Computed values

We ran derived from the RPA on formation and cohesion (on PBEsol's orbitals) on AuCu3-type LaPb3 and found that its formation energy of a compound per Pb atom by the RPA is -0.66 eV.
When YPb intermetallic in Cmcm, #63 is calculated with derived from the RPA on formation and cohesion (on PBEsol's orbitals), the formation energy of a compound per Pb atom by the RPA is -1.28 eV.